Simulation summary

Al(CH3)3F adsorbed on Al-terminated Al3Ti(110) | rev-vdW-DF2 | net QTAIM charge on the adsorbate: -0.94 e | adsorbate-induced work function change, one adsorbate per 1.4 nm²: 0.51 eV | maximum harmonic vibrational wavenumber of the adsorbate: 3013 1/cm
ZnMe2 adsorbed on bare Co(0001), molecular adsorption, coverage 1.19 nm⁻² | r2SCAN+rVV10 (remark: at best metastable, as a reacted form is lower in r2SCAN+rVV10) | net atoms-in-molecules (Bader) charge on the adsorbate: -0.08 e | Φ(with adsorbate) − Φ(without adsorbate): -0.36 eV | adsorbate magnetic moment, Hirshfeld spin analysis, magnitude: 0.02 μ_B
CHOH/Ru(0001) | rev-vdW-DF2 (remark: some starts fell apart, so it may be short-lived) | net QTAIM charge on the adsorbate: -0.39 e | adsorbate-induced work function change, one adsorbate per 1.02 nm²: -0.42 eV | maximum harmonic vibrational wavenumber of the adsorbate: 3504 1/cm
MoF5 on H/Mo(110) at an H precoverage of 10.7 atoms/nm², simulation cell of 1.12 nm² in the surface plane | rev-vdW-DF2 (remark: an adsorbed state may be short-lived) | net QTAIM charge on the adsorbate: -1.56 e | change in surface work function after adsorption: 0.50 eV | maximum harmonic vibrational wavenumber of the adsorbate: 631 1/cm
HfCl4 adsorbed on α-quartz SiO2(10-10) with 7.6 vicinal silanols per nm², molecular adsorption, coverage 0.76 nm⁻² | r2SCAN+rVV10 | net atoms-in-molecules (Bader) charge on the adsorbate: 0.00 e | vacuum level shift upon adsorption: 0.58 eV
CH2NCH adsorbate on the silicon-terminated (112) face of tetragonal-phase MoSi2 | rev-vdW-DF2 | net QTAIM charge on the adsorbate: -1.62 e | adsorbate-induced work function change, one adsorbate per 1.24 nm²: -0.52 eV | maximum harmonic vibrational wavenumber of the adsorbate: 3014 1/cm
CH3NC(CH3)NCH/Cu(111) | rev-vdW-DF2 | net QTAIM charge on the adsorbate: -0.56 e | adsorbate-induced work function change, one adsorbate per 0.9 nm²: -1.52 eV | maximum harmonic vibrational wavenumber of the adsorbate: 3052 1/cm
CH3CO/Ir(211) | rev-vdW-DF2 | net QTAIM charge on the adsorbate: -0.25 e | adsorbate-induced work function change, one adsorbate per 1.09 nm²: -0.43 eV | maximum harmonic vibrational wavenumber of the adsorbate: 3038 1/cm
thiophene adsorbed on bare monoclinic HfO2(-111), molecular adsorption, coverage 0.76 nm⁻² | r2SCAN+rVV10 | net atoms-in-molecules (Bader) charge on the adsorbate: 0.07 e | vacuum level shift upon adsorption: -0.49 eV
Co(CO)3(NO)/CoSi2(111) (Si-terminated, Si precoverage 16.1 nm⁻²), simulation cell of 1.12 nm² in the surface plane | rev-vdW-DF2 | net QTAIM charge on the adsorbate: -1.78 e | change in surface work function after adsorption: 0.17 eV | maximum harmonic vibrational wavenumber of the adsorbate: 2039 1/cm
TiNF3 adsorbate on the N/Ti-terminated TiN(100) facet | rev-vdW-DF2 | net QTAIM charge on the adsorbate: -1.39 e | adsorbate-induced work function change, one adsorbate per 1.07 nm²: 0.99 eV | maximum harmonic vibrational wavenumber of the adsorbate: 776 1/cm
CHCHC adsorbed on CN-precovered Rh(111) with 2.0 CN per nm², simulation cell of 1.01 nm² in the surface plane | rev-vdW-DF2 | net QTAIM charge on the adsorbate: -0.42 e | change in surface work function after adsorption: -0.43 eV | maximum harmonic vibrational wavenumber of the adsorbate: 3026 1/cm
cyclo[CH2CH2CHCHCH] adsorbed on Si-terminated IrSi(011) (axes b < a < c) | rev-vdW-DF2 | net QTAIM charge on the adsorbate: -1.23 e | adsorbate-induced work function change, one adsorbate per 1.57 nm²: -0.29 eV | maximum harmonic vibrational wavenumber of the adsorbate: 2991 1/cm
CH2CCHCCH2 adsorbate on the Al/Rh-terminated RhAl(110) facet | rev-vdW-DF2 | net QTAIM charge on the adsorbate: -1.58 e | adsorbate-induced work function change, one adsorbate per 1.01 nm²: -0.32 eV | maximum harmonic vibrational wavenumber of the adsorbate: 3043 1/cm
CH3C(CH2)(CH3)N adsorbed on Si-terminated Mo3Si(110) | rev-vdW-DF2 | net QTAIM charge on the adsorbate: -1.74 e | adsorbate-induced work function change, one adsorbate per 1.35 nm²: -0.44 eV | maximum harmonic vibrational wavenumber of the adsorbate: 3015 1/cm
WF6 adsorbate on a clean wurtzite ZnO(10-10) slab, molecular adsorption, coverage 0.75 nm⁻² | r2SCAN+rVV10 (remark: a bond of the surface opens) | net atoms-in-molecules (Bader) charge on the adsorbate: -0.51 e | vacuum level shift upon adsorption: 0.68 eV
TiI4 adsorbed on monolayer MoS2 (freestanding), molecular adsorption, coverage 0.72 nm⁻² | r2SCAN+rVV10 | net atoms-in-molecules (Bader) charge on the adsorbate: 0.04 e | vacuum level shift upon adsorption: -0.05 eV
SiCl on Si-terminated C54 TiSi2(111) with 17.6 preadsorbed Si atoms per nm², simulation cell of 1.36 nm² in the surface plane | rev-vdW-DF2 (remark: the surface itself rearranges; the layer rearranges into a lower form than its reference; an adsorbed state may be short-lived; the layer has a lower arrangement that the search missed; the search may have missed a lower arrangement of the layer) | net QTAIM charge on the adsorbate: -0.06 e | change in surface work function after adsorption: 0.27 eV | maximum harmonic vibrational wavenumber of the adsorbate: 496 1/cm
C2H6 adsorbate on non-crystalline Al2O3 with an areal density of 7.2 OH groups per nm², molecular adsorption, coverage 0.90 nm⁻² | r2SCAN+rVV10 (remark: one small patch, and a learned potential made the glass; the surface is metastable, as it has a lower form) | net atoms-in-molecules (Bader) charge on the adsorbate: 0.00 e | vacuum level shift upon adsorption: -0.03 eV
NH2 adsorbed on W(110), with half a layer of O in threefold hollows (2×1), coverage 0.88 per nm², intact | r2SCAN+rVV10 | net atoms-in-molecules (Bader) charge on the adsorbate: -0.47 e | Φ(with adsorbate) − Φ(without adsorbate): -0.33 eV | adsorbate magnetic moment, Hirshfeld spin analysis, magnitude: 0.00 μ_B
WCl6 on β-Si3N4(0001) with surface coverages of 6.0 NH2/nm² and 6.0 NH/nm², molecular adsorption, coverage 0.67 nm⁻² | r2SCAN+rVV10 (remark: the gap nearly closes, so it's sensitive to the cell and method) | net atoms-in-molecules (Bader) charge on the adsorbate: -0.43 e | vacuum level shift upon adsorption: 1.52 eV | adsorbate magnetic moment, Hirshfeld spin analysis, magnitude: 0.42 μ_B
CHF3/fluorinated m-ZrO2(-111) (18.0 F nm⁻²), molecular adsorption, coverage 0.75 nm⁻² | r2SCAN+rVV10 (remark: the surface is metastable, as it has a lower form) | net atoms-in-molecules (Bader) charge on the adsorbate: 0.01 e | vacuum level shift upon adsorption: -0.25 eV
star-C4 adsorbed on Al/Ir-terminated IrAl(110), star-C4: three bare carbon atoms around a fourth | rev-vdW-DF2 | net QTAIM charge on the adsorbate: -1.94 e | adsorbate-induced work function change, one adsorbate per 1.02 nm²: -0.05 eV | maximum harmonic vibrational wavenumber of the adsorbate: 1098 1/cm
HBr adsorbed on bare In0.5Ga0.5As(110), coverage 0.69 per nm², intact | r2SCAN+rVV10 (remark: the alloy is an ordered stand-in; at best metastable, as a reacted form is lower in r2SCAN+rVV10) | net atoms-in-molecules (Bader) charge on the adsorbate: 0.02 e | vacuum level shift upon adsorption: -0.27 eV